NO adsorbed on Si(100)-(2×1), with one H on each dimer atom, coverage 0.85 per nm², intact by r2SCAN+rVV10 (remark: at best metastable, as a reacted form is lower in r2SCAN+rVV10) → shortest nonbonded N···Si distance between adsorbate N and surface Si 3.11 Å, largest change in N–O bond distance upon adsorption 0.003 Å